DFT results

When the initial uptake of MoCl5 after the inhibitor aniline (100 Pa; a layer with a one-molecule gap in each cell wherever it stays) on bare Mo(110) versus amorphous Si3N4 with 4.3 F and 4.3 NH per nm² (precursor at 10 Pa) is calculated with transition-state theory on r2SCAN+rVV10 (no better than guessing on published processes) (remark: this method missed its lab check on sticking probabilities; first steps on ideal surfaces, not a film's selectivity; one patch of a glass that a learned potential made; the limits are for a further step that takes 1 s or no time; the slab has a lower form; this approach missed its lab check on selectivity; uptake on Mo(110) may be too high), the lower limit of log10 of the uptake rate on Mo(110) over that on fluorinated Si3N4 (250 °C) is 0.5, the lower limit of log10 of the uptake rate on Mo(110) over that on fluorinated Si3N4 (400 °C) is 1.3, the lower limit of log10 of the uptake rate on Mo(110) over that on fluorinated Si3N4 (550 °C) is 1.8, the upper limit of log10 of the uptake rate on Mo(110) over that on fluorinated Si3N4 (250 °C) is 3.7, the upper limit of log10 of the uptake rate on Mo(110) over that on fluorinated Si3N4 (400 °C) is 3.8 and the upper limit of log10 of the uptake rate on Mo(110) over that on fluorinated Si3N4 (550 °C) is 3.9.